compound  symmetry  case  functional  remark  result
bixbyite In₂O₃  Ia-3  Mg_In-F_O pair, lowest-energy configuration for each charge state  HSEsol  not checked against measurements  relaxation volume (charge +1, Fermi level at the valence band top) -1.8 Å³; relaxation volume (charge +1, Fermi level at the conduction band bottom) 3.7 Å³
diamond cubic Si  Fd-3m  Hᵢ-V_Si pair, lowest-energy configuration for each charge state  DD-r2SCAN  -  relaxation volume (charge 0) -8.4 Å³; slope of the formation energy with tensile biaxial strain in the (001) plane (charge 0, minimum over orientations) 7 meV/%; slope of the formation energy with tensile biaxial strain in the (001) plane (charge 0, maximum over orientations) 184 meV/%; slope of the formation energy with tensile strain under uniaxial stress along [110] (charge 0, minimum over orientations) -15 meV/%; slope of the formation energy with tensile strain under uniaxial stress along [110] (charge 0, maximum over orientations) 182 meV/%
4H-SiC  -  V_Si-O_C pair, lowest-energy configuration for each charge state  DD-r2SCAN  not checked against measurements  relaxation volume (charge -1, Fermi level at the valence band top) -0.1 Å³; relaxation volume (charge -1, Fermi level at the conduction band bottom) -0.6 Å³; slope of the formation energy with tensile biaxial strain in the (001) plane (charge -1, Fermi level at the valence band top) 22 meV/%; slope of the formation energy with tensile strain under uniaxial stress along [100] (charge -1, Fermi level at the valence band top, minimum over orientations) -21 meV/%; slope of the formation energy with tensile strain under uniaxial stress along [100] (charge -1, Fermi level at the valence band top, maximum over orientations) 59 meV/%
α-quartz GeO₂  -  P_Ge, lowest-energy configuration for each charge state  hybrid DFT (HSE06)  not checked against measurements  relaxation volume (charge +1, Fermi level at the valence band top) -12.6 Å³; relaxation volume (charge +1, Fermi level at the conduction band bottom) -3.6 Å³; slope of the formation energy with tensile biaxial strain in the (001) plane (charge +1, Fermi level at the valence band top) 45 meV/%; slope of the formation energy with tensile strain under uniaxial stress along [100] (charge +1, Fermi level at the valence band top, minimum over orientations) 3 meV/%; slope of the formation energy with tensile strain under uniaxial stress along [100] (charge +1, Fermi level at the valence band top, maximum over orientations) 24 meV/%
body-centered cubic W  -  Ga_W  DFT (r2SCAN)  the same calculation in PBEsol missed its lab check  relaxation volume -1.2 Å³; slope of the formation energy with tensile biaxial strain in the (110) plane 30 meV/%; slope of the formation energy with tensile strain under uniaxial stress along [100] 12 meV/%
BN  F-43m  interstitial N, in its lowest form at each charge  hybrid DFT (HSE06)  not checked against measurements  relaxation volume (charge +1, Fermi level at the valence band top) 10.3 Å³; relaxation volume (charge +1, Fermi level at the conduction band bottom) 10.9 Å³; slope of the formation energy with tensile biaxial strain in the (001) plane (charge +1, Fermi level at the valence band top, minimum over orientations) -515 meV/%; slope of the formation energy with tensile biaxial strain in the (001) plane (charge +1, Fermi level at the valence band top, maximum over orientations) -187 meV/%; slope of the formation energy with tensile strain under uniaxial stress along [110] (charge +1, Fermi level at the valence band top, minimum over orientations) -260 meV/%; slope of the formation energy with tensile strain under uniaxial stress along [110] (charge +1, Fermi level at the valence band top, maximum over orientations) -94 meV/%
monoclinic HfO₂  P2₁/c  Pdᵢ, lowest-energy state along the hop path  DFT (r2SCAN)  not checked against measurements  relaxation volume (charge 0) 9.9 Å³
NiSi2  Fm-3m  Sn on Ni's site  DFT (PBEsol)  not checked against measurements  relaxation volume 26.2 Å³; slope of the formation energy with tensile biaxial strain in the (001) plane -150 meV/%; slope of the formation energy with tensile strain under uniaxial stress along [100] -44 meV/%